(101̄0)-oriented β-Si₃N₄ covered by NH₂ and NH species at respective areal densities of 4.5 and 4.5 per nm², etch step (*N)3Si(NH2) + HF(g) + H2O(g) → (*N)3SiF + H2O(g) + NH3(g) (HF replacing NH2, with H2O as the proton's relay), 1.32 nm² cell by rev-vdW-DF2//r2SCAN+rVV10 (remark: not checked against measurements; a proton is already shared or passed in the adsorbed state) => E_coads (both molecules before reaction, negative when bound) -1.74 eV